{"compound": "Cu2InAlO4", "space_group": "P-3m1", "method": "r2SCAN", "calculated energy band gap [eV]": 1.06}
{"compound": "cesium niobium chloride (Cs₃Nb₂Cl₉)", "space_group": "P6₃/mmc", "method": "r²SCAN+rVV10", "rigidity modulus [GPa]": 10, "Young's modulus [GPa]": 24}